Crystal & Symmetry & Case & Functional & Remark & Result \\
\hline
WSSe & - & 2D sheet, 2L, parallel, top-layer S over bottom-layer W & LDA & doubtful & electron affinity 3.59 eV \\
NaAlS2 & P3m1 & - & PBEsol & doubtful & hole mass (harmonic mean over directions) 0.898 m_e \\
Cd₂PCl & - & 2D sheet, bilayer, 0° twist, Cd at the hollow site & HSE06 & - & calculated smallest direct gap 0.275 eV \\
monoclinic Hf₂Zr₂H₇O & Pm & 2/2 SL & PBE & - & mean distance from Zr to its 8 nearest neighbours 2.105 Å; mean distance from Hf to its 8 nearest neighbours 2.078 Å \\
trigonal WMoSe₂S₂ & P3m1 & 2/2 SL & PBE+D3(BJ) & - & density 7.503 g/cm³; mean distance to the nearest neighbour 2.448 Å; lattice constant a 3.212 Å; lattice constant c 12.43 Å; mean distance from Se to its 3 nearest neighbours 2.525 Å; mean distance from S to its 3 nearest neighbours 2.409 Å \\
tetragonal plumbous chloride & P4₂/mnm & - & PBE & - & hole mass (harmonic mean over directions) 1.349 m_e \\
trigonal Co₂Zn₂O₂TeSe & P3m1 & 1/1 SL & PBEsol & - & magnetic moment 0.66 μB per atom \\
orthorhombic Ga₄P₃N & Amm2 & - & LDA & - & formation energy -0.33 eV per atom \\
hexagonal Mn₃Fe₃Ge₂ & P6̄m2 & - & SCAN & doubtful: it includes the strain energy of another functional's geometry & formation energy -0.03 eV per atom \\
orthorhombic In₄AsPSb₂ & P222₁ & 2/2 SL & PBE & - & formation energy -0.16 eV per atom \\
orthorhombic Pt₂GeSi & Pmc2₁ & - & TPSS & - & density of states within about 0.4 eV of the Fermi level 0.251 states/eV per atom \\
tetragonal ZnCdSeTe & P4̄m2 & 4/4 SL & PBEsol & - & electron effective mass 0.06 electron masses \\
tetragonal NbW & P4/mmm & 3/3 SL & r2SCAN+D3(BJ)-ATM & - & volume 16.7 Å³ per atom \\
tetragonal TmFe₂SiGe & I4mm & 1/1 SL & PBE & - & density 8.152 g/cm³; mean distance to the nearest neighbour 2.449 Å; lattice constant a 3.932 Å; lattice constant c 10.05 Å; mean distance from Ge to its 5 nearest neighbours 2.403 Å; mean distance from Si to its 5 nearest neighbours 2.334 Å \\
tetragonal CoNiSi₄ & P4/mmm & - & AM05 & doubtful: it includes the strain energy of another functional's geometry & formation energy -0.55 eV per atom \\
cubic Laves phase HfFe₂ & - & - & MACE-MPA-0 (machine-learned potential) & - & formation energy -0.35 eV per atom \\